Calculated properties

With DFT-r2SCAN, we obtain for LiF in Fm3̄m (under [110] uniaxial tensile stress) (remark: on a k-mesh that may miss the band edges) a calculated E_gap (tensile strain = 12.5%) of 9.18 eV.
Calculations on GaN in F4̄3m (under (111)[112̄] shear, all other stress components relaxed) with DFT-r2SCAN (remark: on a coarse k-mesh that may miss the band edges) yield an E_g at the highest stress reached with r2SCAN of 1.21 eV.
Calculations on cleavage fracture on a (101̄0) plane decorated with S_N substitutional defects in AlN in P6₃mc (wurtzite, 1.62 S atoms/nm² (1 per 4 primitive surface cells), charge-neutral supercell, cleaved across an interlayer spacing of 1.79 Å, both faces terminated by Al and N) with DFT-r2SCAN (remark: on a k-mesh that may miss the band edges) yield a calculated E_g with the two halves rigidly pulled apart by 0.25 Å of 0.59 eV, a calculated E_g with the two halves rigidly pulled apart by 0.45 Å of 0.39 eV, a calculated E_g with the two halves rigidly pulled apart by 0.65 Å of 0.18 eV, a calculated E_g with the two halves rigidly pulled apart by 0.9 Å of 0.00 eV, a calculated E_g with the two halves rigidly pulled apart by 1.4 Å of 0.00 eV and a calculated E_g with the two halves rigidly pulled apart by 2.2 Å of 0.00 eV.
Calculations on cleavage fracture on (101̄4) planes in SiC in P6₃mc (4H, interlayer spacing 0.16 Å at the cut, complementary Si- and C-terminated faces) with DFT-r2SCAN (remark: on a k-mesh that may miss the band edges) yield a calculated E_g with the two halves rigidly pulled apart by 0.15 Å of 2.54 eV, a calculated E_g with the two halves rigidly pulled apart by 0.3 Å of 2.28 eV, a calculated E_g with the two halves rigidly pulled apart by 0.45 Å of 1.76 eV, a calculated E_g with the two halves rigidly pulled apart by 0.6 Å of 1.16 eV, a calculated E_g with the two halves rigidly pulled apart by 0.68 Å of 0.83 eV and a calculated E_g with the two halves rigidly pulled apart by 0.8 Å of 0.38 eV.
Calculations on InAs in F-43m (in uniaxial strain normal to (111), lateral lattice held) with DFT-r2SCAN (remark: on a k-mesh that may miss the band edges) yield a calculated E_gap (tensile strain = 15%) of 0.00 eV and a calculated E_gap (tensile strain = 18%) of 0.00 eV.
With DFT-r2SCAN, we obtain for GeO2 in P42/mnm (rutile-type structure) (remark: on a k-mesh that may miss the band edges) a calculated electronic band gap of 2.39 eV. As measured, it has an optical gap of 5.35 eV (rutile, direct-allowed transition).
Calculations on SiO2 in P41212 (α-cristobalite structure, in shear on (001) along [010], other stresses relaxed) with DFT-r2SCAN (remark: on a k-mesh that may miss the band edges; past the peak, where the crystal may have given way) yield a calculated band-gap energy under 7% shear deformation of 6.40 eV.
Calculations on BaF2 in Fm-3m (fluorite-type structure, in tension along [100], other stresses relaxed) with DFT-r2SCAN (remark: on a k-mesh that may miss the band edges; past the first instability in r2SCAN) yield a calculated E_gap (tensile strain = 17.5%) of 6.19 eV, a calculated E_gap (tensile strain = 20%) of 5.91 eV, a calculated E_gap (tensile strain = 22.5%) of 5.62 eV, a calculated E_gap (tensile strain = 25%) of 5.34 eV, a calculated E_gap (tensile strain = 27.5%) of 5.06 eV and a calculated E_gap (tensile strain = 30%) of 4.78 eV.